First-principles data

Q: What does GGA-PBEsol give for Ta on Ti's site at the prismatic ⟨a⟩ edge dislocation in Ti [P63/mmc] (Burgers vector 1/3⟨11-20⟩, line along [0001], glide plane (1-100), one defect per 9.2 Å of line)?
A: The nearest-neighbor distance of Ta at the dislocation core is 2.64 angstrom, the Löwdin charge on Ta at the dislocation core is -0.29 e, the distance r from the core center, most stable site is 3.9 angstrom and the percentage excess in Voronoi volume at its preferred site in the pristine core is -1.6 %.